Computed values

At the HSE06 on r2SCAN geometries level, a Ga atom (bonded to 4 O; 3.78 Å from the defect) at an O vacancy (charge +2; the missing O was bonded to 2 Ga and 1 Zn; nearest metals Ga at 2.1 Å, Zn at 2.1 Å, Ga at 2.5 Å, Zn at 2.8 Å and Ga at 3.1 Å) in a-GaZnO (Ga:Zn = 2:1) (remark: such values missed their lab check; a learned potential made the glass; includes a lasting rearrangement of the glass) shows a quadrupole coupling C_Q of ⁷¹Ga of 10.2 MHz.
According to DFT (r2SCAN), a Ga atom (bonded to 6 O; 2.67 Å from the defect) at interstitial H (charge +1; as a hydroxyl; nearest metals Ga at 2.5 Å, In at 2.6 Å, Ga at 2.6 Å, In at 2.6 Å and Ga at 2.7 Å) in a-InGaO (In:Ga = 1:5) (remark: such values missed their lab check; a learned potential made the glass) has a quadrupole coupling C_Q of ⁷¹Ga of 8.9 MHz and a field-gradient asymmetry η of 0.23.
At the DFT (r2SCAN) level, a Ga atom (bonded to 4 O; 3.38 Å from the defect) at interstitial H (charge +1; as a hydroxyl; nearest metals Ga at 2.3 Å, Ga at 2.3 Å, Ga at 2.5 Å, Ga at 3.3 Å and Ga at 3.3 Å) in a-GaZnO (Ga:Zn = 5:1) (remark: such values missed their lab check; a learned potential made the glass) shows a quadrupole coupling C_Q of ⁷¹Ga of 18.9 MHz and a field-gradient asymmetry η of 0.18.
According to LAK on r2SCAN geometries, a Ga atom (bonded to 4 O; 3.19 Å from the defect) at interstitial H (charge -1; as a hydroxyl; nearest metals Ga at 2.6 Å, In at 2.6 Å, In at 2.6 Å, Ga at 3.1 Å and In at 3.2 Å) in a-InGaO (In:Ga = 1:1) (remark: such values missed their lab check; a learned potential made the glass; it may ionize in a larger cell; metals trap two of the electrons, and in HSE06 such forms are almost never as stable as charge +1; includes a lasting rearrangement of the glass) has a quadrupole coupling C_Q of ⁷¹Ga of -20.6 MHz.
According to LAK on r2SCAN geometries, a Ga atom (bonded to 4 O at 1.78 to 1.94 Å) in Ga2O3 in the amorphous state (defect-free, quenched sample 5) (remark: such values missed their lab check; a learned potential made the glass; the sign means little, as η is near 1) has a quadrupole coupling C_Q of ⁷¹Ga of 27.1 MHz.
At the LAK on r2SCAN geometries level, a Ga atom (bonded to 4 O; 3.73 Å from the defect) at an O vacancy holding two H (charge +2; as one H on metal and a hydroxyl; the missing O was bonded to 2 In and 1 Ga; nearest metals Ga at 1.9 Å, In at 2.2 Å, In at 2.2 Å, In at 3.4 Å and In at 3.7 Å) in a-InGaO (In:Ga = 2:1) (remark: such values missed their lab check; a learned potential made the glass) shows a quadrupole coupling C_Q of ⁷¹Ga of 13.1 MHz.
According to DFT (r2SCAN), a Ga atom (with a share of the trapped electrons; neighbours O at 1.84, 1.98 and 1.98 Å; nearest metal Ga at 2.48 Å; 1.42 Å from the defect) at an O vacancy with one H 2.1 Å away (charge -1; as H on metal; the missing O was bonded to 2 Ga and 1 Zn; the metals nearest to the vacant site are Ga at 1.4 Å, Ga at 1.4 Å, Zn at 2.1 Å, In at 3.1 Å and Zn at 3.1 Å) in a-InGaZnO (In:Ga:Zn = 1:1:2) (remark: such values missed their lab check; a learned potential made the glass; metals trap two of the electrons, and in HSE06 such forms are almost never as stable as charge +1) has a quadrupole coupling C_Q of ⁷¹Ga of -32.5 MHz and a field-gradient asymmetry η of 0.81.
At the HSE06 on r2SCAN geometries level, a Ga atom (bonded to 5 O; to 4 O without the defect; 3.12 Å from the defect) at an O vacancy holding one H (charge +1; as H on metal; the missing O was bonded to 2 Ga and 1 Zn; nearest metals Zn at 1.6 Å, Ga at 1.7 Å, Ga at 3.1 Å, Ga at 3.1 Å and Ga at 3.3 Å) in a-InGaZnO (In:Ga:Zn = 1:4:1) (remark: such values missed their lab check; a learned potential made the glass) shows a quadrupole coupling C_Q of ⁷¹Ga of -11.8 MHz.
At the LAK on r2SCAN geometries level, a Ga atom (bonded to 5 O; 3.40 Å from the defect) at an O vacancy (charge 0; the missing O was bonded to 2 In and 1 Ga; nearest metals Ga at 1.5 Å, In at 1.8 Å, In at 2.3 Å, Ga at 3.4 Å and Ga at 3.4 Å) in amorphous In-Ga oxide (In:Ga = 1:2) (remark: such values missed their lab check; a learned potential made the glass) shows a quadrupole coupling C_Q of ⁷¹Ga of 27.2 MHz.
According to DFT (r2SCAN), a Ga atom (bonded to 6 O; 3.89 Å from the defect) at interstitial H (charge -1; as H on metal; nearest metals Zn at 1.7 Å, Zn at 1.7 Å, Ga at 3.1 Å, Ga at 3.2 Å and Ga at 3.4 Å) in a-GaZnO (Ga:Zn = 1:1) (remark: such values missed their lab check; a learned potential made the glass; usually not the lowest form at this charge) has a quadrupole coupling C_Q of ⁷¹Ga of 15.2 MHz and a field-gradient asymmetry η of 0.73.
At the LAK on r2SCAN geometries level, a Ga atom (bonded to 4 O; to 5 O without the defect; 2.44 Å from the defect) at an O vacancy (charge 0; the missing O was bonded to 1 In and 2 Ga; nearest metals In at 1.5 Å, Ga at 1.6 Å, Ga at 2.4 Å, Zn at 2.7 Å and In at 3.4 Å) in a-InGaZnO (In:Ga:Zn = 3:1:1) (remark: such values missed their lab check; a learned potential made the glass) shows a quadrupole coupling C_Q of ⁷¹Ga of -10.3 MHz.
According to HSE06 on r2SCAN geometries, a Ga atom (bonded to 4 O; 3.34 Å from the defect) at an O vacancy (charge 0; the missing O was bonded to 2 In and 2 Zn; nearest metals Zn at 1.6 Å, Zn at 1.7 Å, In at 2.0 Å, In at 2.3 Å and Ga at 3.3 Å) in amorphous In-Ga-Zn oxide (In:Ga:Zn = 5:1:3) (remark: such values missed their lab check; a learned potential made the glass; the structure isn't a minimum in HSE06) has a quadrupole coupling C_Q of ⁷¹Ga of -9.5 MHz.